DFT results

At the PBEsol level, Br4 Fr2 I1 Li3 (Cm) (remark: doubtful) shows a hole mass (harmonic mean over directions) of 1.303 m_e. According to HISS, Al1 Ga1 O3 S1 Zn1 (P1) has a hole mass (harmonic mean over directions) of 1.838 m_e, a shear modulus (Hill average) of 45.08 GPa, a Young's modulus (Hill average) of 117.5 GPa, a highest zone-centre vibration of the computed cell of 761.3 cm⁻¹, an energy of mixing from ZnGaAlS4 and ZnGaAlO4 in the I-4 structure of 28.40 meV/atom and a Poisson's ratio (Hill average) of 0.303. At the r2SCAN level, Mg5SeTe4 (I-4m2) shows a hole mass (harmonic mean over directions) of 0.538 m_e. At the LDA level, ScPb2NbO6 (Amm2) shows a hole mass (harmonic mean over directions) of 0.536 m_e. According to MGGAC, Hf1 S3 Se5 Sn3 (P3m1) has a hole mass (harmonic mean over directions) of 0.641 m_e. According to mBJ, Mg2 S3 Sn1 (P-3m1) has a hole mass (harmonic mean over directions) of 0.561 m_e. According to mBEEF, C4 Ge1 Si4 Sn1 (I-4) (remark: doubtful) has a hole mass (harmonic mean over directions) of 0.681 m_e. According to r2SCAN+SOC, Ac1 Rb2 S2 Te2 Y1 (P2/m) has a hole mass (harmonic mean over directions) of 0.440 m_e and an energy of mixing from Rb2AcYTe4 and Rb2AcYS4 in the P2/m structure of 42.28 meV/atom. At the MS1 level, Ba1 S3 Ti1 (R-3c) (remark: doubtful) shows a hole mass (harmonic mean over directions) of 1.203 m_e. At the MGGAC level, NaSbO2 (C2/c) shows a hole mass (harmonic mean over directions) of 0.977 m_e. According to revTPSS, K1 P2 Rb1 Zn2 (P-3m1) has a hole mass (harmonic mean over directions) of 0.195 m_e. At the SCAN level, Ga2AlB2N5 (Imm2) (remark: doubtful) shows a hole mass (harmonic mean over directions) of 0.790 m_e. At the WC level, Ag2 Se1 Te3 Y2 (Cm) shows a hole mass (harmonic mean over directions) of 0.364 m_e. According to PBEsol, Mg2TiSnO6 (R3) has a hole mass (harmonic mean over directions) of 1.619 m_e, a shear modulus (Hill average) of 79.31 GPa, a Young's modulus (Hill average) of 203.8 GPa, an elastic constant C11 of 296.3 GPa, an elastic constant C12 of 131.1 GPa and an elastic constant C13 of 86.35 GPa. According to optB86b-vdW, Lu1 O4 Sb1 (I4_1/a) (remark: doubtful) has a hole mass (harmonic mean over directions) of 3.556 m_e. According to PBEsol, Mg1 O5 Zn4 (I-4) has a hole mass (harmonic mean over directions) of 0.572 m_e, a shear modulus (Hill average) of 40.47 GPa, a Young's modulus (Hill average) of 110.7 GPa, an elastic constant C11 of 181.7 GPa and an elastic constant C12 of 109.5 GPa. According to r2SCAN, YLuPAsO8 (I-4m2) has a hole mass (harmonic mean over directions) of 3.303 m_e. According to r2SCAN+D4, Ba2 Ca2 Cl1 Sb1 Te2 (I4/mmm) has a hole mass (harmonic mean over directions) of 0.378 m_e. At the AM05 level, Lu2 Mg1 O4 (Fd-3m) shows a hole mass (harmonic mean over directions) of 1.113 m_e. At the LDA level, As1 Be1 Li1 (P6_3/mmc) shows a hole mass (harmonic mean over directions) of 0.357 m_e. According to SCAN+rVV10, Al3 As2 In1 Sb2 (Cm) has a hole mass (harmonic mean over directions) of 0.200 m_e. According to HSE06, Al3 Ga1 P3 Sb1 (Pmm2) (remark: doubtful) has a hole mass (harmonic mean over directions) of 0.361 m_e. According to WC, NbRhSi (F-43m) has a hole mass (harmonic mean over directions) of 0.396 m_e. At the PBEsol level, As2 Ga3 Li1 Te2 (P-4m2) shows a hole mass (harmonic mean over directions) of 0.196 m_e, a shear modulus (Hill average) of 19.32 GPa, a Young's modulus (Hill average) of 50.60 GPa, an elastic constant C11 of 95.78 GPa and an elastic constant C12 of 14.66 GPa. At the LDA level, PSCl (P3m1) shows a hole mass (harmonic mean over directions) of 0.753 m_e. At the PBEsol level, Br5 Cl1 Fr2 Mn2 (Amm2) (remark: not the ground state; doubtful) shows a hole mass (harmonic mean over directions) of 2.145 m_e. At the rMS-RPBEl level, Cd2 Mg1 O1 S3 Zn1 (Pm) shows a hole mass (harmonic mean over directions) of 0.526 m_e. According to PBEsol, Ca5 O1 Se4 (I-4m2) (remark: doubtful) has a hole mass (harmonic mean over directions) of 2.836 m_e. According to LDA, K1 S2 Sc1 (P-3m1) has a hole mass (harmonic mean over directions) of 0.445 m_e, a shear modulus (Hill average) of 34.70 GPa, a Young's modulus (Hill average) of 87.10 GPa, an elastic constant C11 of 109.2 GPa and an elastic constant C12 of 37.50 GPa. At the r2SCAN level, Pb3 S2 Se1 (C2/c) (remark: doubtful) shows a hole mass (harmonic mean over directions) of 0.146 m_e. At the LDA level, S4 Sc4 Se1 Te1 (Imm2) shows a hole mass (harmonic mean over directions) of 2.316 m_e. At the vdW-DF2 level, BiSbS2Te (P2/m) (remark: doubtful) shows a hole mass (harmonic mean over directions) of 0.603 m_e.